Calculations on F9GeNOTi [P2_13] with r2SCAN meta-GGA yield an energy of formation of -2.51 eV per atom.
Calculations on AlGeMn4Sn [I4/mmm] with r2SCAN meta-GGA yield an energy of formation of -0.12 eV per atom.
Calculations on YReFe [Imma] with r2SCAN meta-GGA yield an energy of formation of -0.06 eV per atom.
With r2SCAN meta-GGA, we obtain for As2Ba3 [P-3m1] (non-spin-polarized) an energy of formation of -1.32 eV per atom.
With r2SCAN meta-GGA, we obtain for Mg3MnN4Sc [P2/c] an energy of formation of -1.07 eV per atom.
With r2SCAN meta-GGA, we obtain for As2BaO5Pt [Pnma] an energy of formation of -1.74 eV per atom.
With r2SCAN meta-GGA, we obtain for CrHfSn2 [Pmmm] an energy of formation of -0.03 eV per atom.
With r2SCAN+rVV10, we obtain for GeLa2Te4 [C2/m] an energy of formation of -1.32 eV per atom.
Calculations on La3Nb2Ge2 [I4/mmm] with r2SCAN meta-GGA yield an energy of formation of -0.54 eV per atom.
With r2SCAN meta-GGA, we obtain for Co2Pd3Zn4 [I4/mmm] an energy of formation of -0.38 eV per atom.
Calculations on H30Li6Mn5Nb4 [Imm2] with r2SCAN meta-GGA yield an energy of formation of -0.21 eV per atom.
Calculations on O5Sc2Zn2 [Pc] with r2SCAN meta-GGA yield an energy of formation of -2.83 eV per atom.
With r2SCAN meta-GGA, we obtain for AuCd2GaS4 [I-42m] an energy of formation of -0.63 eV per atom.
With r2SCAN meta-GGA, we obtain for AuCsHg [Pnma] an energy of formation of -0.28 eV per atom.
With r2SCAN+U, we obtain for AgCrO4V [P4/nmm] an energy of formation of -1.72 eV per atom.
Calculations on CoPt2Te4 [P3m1] with r2SCAN+rVV10 yield an energy of formation of -0.34 eV per atom.
With HSE06 hybrid DFT, we obtain for La4LiMoO12Tc2 [P-1] an energy of formation of -2.71 eV per atom.
Calculations on Co2GaB [Amm2] with r2SCAN meta-GGA yield an energy of formation of -0.08 eV per atom.
Calculations on CoO6SnW [P-42_1m] with r2SCAN+U+rVV10 yield an energy of formation of -1.94 eV per atom.
Calculations on AgF2MnO4Sb [P2_1/c] with r2SCAN+U yield an energy of formation of -1.72 eV per atom.
Calculations on Al3Se6Y [C2/c] with r2SCAN+rVV10 yield an energy of formation of -1.27 eV per atom.
Calculations on CoHfLaSi [P2_1/m] with r2SCAN meta-GGA yield an energy of formation of -0.54 eV per atom.
With r2SCAN meta-GGA, we obtain for AsMn [F-43m] an energy of formation of -0.17 eV per atom. Measurements on AsMn (P63/mmc) find a formation enthalpy of -56.9 kJ/mol, or -0.295 eV/atom (298.15 K).
With r2SCAN+rVV10, we obtain for Fe2ScSbS5 [P-1] an energy of formation of -0.90 eV per atom.